First-principles data

ThY2SiON4 (Cmc21) by r²SCAN -> shear elastic modulus 52 GPa, elastic modulus 132 GPa
Zr5Sc2GeSe14 (P1) by r²SCAN -> shear elastic modulus 25 GPa, elastic modulus 61 GPa
Ga3Ni2Sb (R3m) by r²SCAN -> shear elastic modulus 42 GPa, elastic modulus 113 GPa
Sr3Ga2As2S2 (R-3m) by r²SCAN -> shear elastic modulus 38 GPa, elastic modulus 93 GPa
WSi2O6 (C2/c) by r2SCAN+U -> shear elastic modulus 58 GPa, elastic modulus 150 GPa
BiInO4H2 (Cm) by r2SCAN+rVV10 -> shear elastic modulus 23 GPa, elastic modulus 64 GPa
ScTlS2 (R-3m) by r2SCAN+rVV10 -> shear elastic modulus 34 GPa, elastic modulus 86 GPa
HfPb3O8 (P2) by r2SCAN+rVV10 -> shear elastic modulus 53 GPa, elastic modulus 141 GPa
NiTi7V7O28P (P1) by r2SCAN+U -> shear elastic modulus 49 GPa, elastic modulus 131 GPa
In3SbTe2 (P-3m1) by r²SCAN -> shear elastic modulus 26 GPa, elastic modulus 66 GPa
Au2Ti4C2N (P-3m1) by r²SCAN -> shear elastic modulus 89 GPa, elastic modulus 232 GPa
Sc4Ti9C11 (R-3m) by r²SCAN -> shear elastic modulus 80 GPa, elastic modulus 206 GPa
GaNi4Sb3 (Pmm2) by r²SCAN -> shear elastic modulus 57 GPa, elastic modulus 150 GPa
CuHf2Ge2PS (P4/nmm) by r²SCAN -> shear elastic modulus 88 GPa, elastic modulus 218 GPa
Ac2NiN (Cmcm) by r²SCAN -> shear elastic modulus 34 GPa, elastic modulus 88 GPa
Cr4O5F2 (P-1) by r2SCAN+U+rVV10 -> shear elastic modulus 72 GPa, elastic modulus 185 GPa